{"formula": "chromium tetraphosphide", "sg": "Immm, orthorhombic", "xc": "SCAN+rVV10", "magnetic moment [Bohr magnetons per atom]": 0.42}
{"formula": "AgAu4Sn", "sg": "F-43m", "xc": "DFT-LDA", "bulk modulus [GPa]": 133}
{"formula": "zinc monosulfide", "sg": "P4_2/mnm, tetragonal", "xc": "r²SCAN", "D_calc [g cm⁻³]": 3.934, "nearest-neighbor distance averaged over all atoms [Å]": 2.306, "lattice constant a [Å]": 6.550, "c lattice constant [Å]": 3.835, "mean bond length between the S site and its 4 nearest neighbours [Å]": 2.338, "measured": "ZnS (phase not stated): density 4.09 g/cm³ (298 K, CVD)"}
{"formula": "NbRu2In intermetallic", "sg": "I4/mmm, tetragonal", "xc": "r²SCAN+SOC", "density of states N(E) averaged over approximately EF ± 0.4 eV [states/eV per atom]": 0.235}
{"formula": "As1 S2 Te1", "sg": "P1, triclinic", "xc": "PET-OMat-S+D3(BJ) (machine-learned potential)", "remark": "without LO-TO splitting", "maximum zone-center phonon frequency (no LO-TO splitting) [1/cm]": 348}
{"formula": "H-phase Ti2AlN", "case": "biaxially strained by -0.5% in the (0001) plane", "xc": "CHGNet 0.3.0 (machine-learned potential)", "E(ε) − E(0) [meV per atom]": 0.635, "average of the two in-plane principal stresses (tension taken as positive) [GPa]": -1.529}
{"formula": "Cd4Cu", "sg": "I4/mmm", "xc": "PET-OMat-S (machine-learned potential)", "Voigt–Reuss–Hill shear modulus [GPa]": 6.56, "Hill Young's modulus EH [GPa]": 18.88, "elastic stiffness constant C11 [GPa]": 67.68, "elastic stiffness constant C12 [GPa]": 49.23, "elastic stiffness constant C13 [GPa]": 43.40, "elastic stiffness constant C33 [GPa]": 60.59}
{"formula": "Nb5Cr intermetallic", "sg": "Cmmm, orthorhombic", "case": "at a pressure of 20 GPa", "xc": "r²SCAN", "d_max from Cr to its first coordination shell [Å]": 2.757, "relative volume variation [%]": -8.924}